DFT results

crystal, space group, method, "calculated band gap by G0W0, before the exciton [eV]"
layered perovskite Sr₂TiO₄, -, "G0W0 from r2SCAN, before the exciton", 4.01
MgHfO₃, R3c, "G0W0 from r2SCAN, before the exciton", 7.67
ZrSnO4, Cmmm, "G0W0 from r2SCAN, before the exciton", 4.38
BaSi₄O₉, P6̄c2, "G0W0 from r2SCAN, before the exciton", 7.65
ZrMo₂O₈, P3̄m1, "G0W0 from r2SCAN, before the exciton", 5.43
HgCd₂O₃, R3̄m, "G0W0 from r2SCAN, before the exciton", 1.29
Sr₂GaTaO₆, I4/m, "G0W0 from r2SCAN, before the exciton", 6.36
cubic LiZnSb, -, "G0W0 from r2SCAN, before the exciton", 1.54